chalcopyrite CuGaTe₂ / HSE / theoretical band gap 1.32 eV [lab value: band gap = 1.23 eV (chalcopyrite)]
KBa₂Nb₃O₁₀ [Amm2] / HSE / theoretical band gap 2.89 eV
Cr₂CCl₂ [P-3m1] / HSE06+D3 / theoretical band gap 2.49 eV
BeAl₂Se₄ [I-4] / HSEsol / theoretical band gap 3.14 eV
MgScTa₂N₅ [Cm] / HSE / theoretical band gap 1.74 eV
PbBeF₄ [Cmcm] / HSE06+D3 / theoretical band gap 6.55 eV
NaLaO₂ [I4₁/amd] / HSE / theoretical band gap 4.63 eV
Bi₃CoOs₃O₁₃ [Cm] / r²SCAN / theoretical band gap 0.00 eV
Rb₂ZrF₆ [P-3m1] / HSE / theoretical band gap 9.14 eV
Sb₂C₄O₃ [P-3] / HSE / theoretical band gap 0.00 eV
PbSiN₂ [Pna2₁] / HSE / theoretical band gap 2.03 eV
PtI₂ [Im-3m] / HSE / theoretical band gap 0.82 eV
ZnZrTe [P-3m1] / r²SCAN+rVV10 / theoretical band gap 0.00 eV
ZnBe₄O₅ [P2₁] / HSE / theoretical band gap 6.85 eV
Cs₂Ge₂O₃ [R-3m] / HSE / theoretical band gap 1.90 eV
Ba₂BiPaO₆ [R-3] / HSE / theoretical band gap 4.05 eV
Y₃Cu₂Al₇ [R-3m] / r²SCAN / theoretical band gap 0.00 eV
Ba4Zn2Ta2O11 [I4/mmm] / r²SCAN / theoretical band gap 3.31 eV
Zn₃SeO₆ [R3] / HSE / theoretical band gap 2.80 eV
BC3 [P63/mmc] / r²SCAN+rVV10 / theoretical band gap 0.09 eV
PaU₂Se₆ [P-62m] / HSE / theoretical band gap 0.00 eV
Sc3RhO6 [R-3] / HSE / theoretical band gap 3.87 eV
BaTiN2 [P4/nmm] / r²SCAN+rVV10 / theoretical band gap 0.97 eV
RbFe2P2 [I4/mmm], no spin / r²SCAN+rVV10 / theoretical band gap 0.00 eV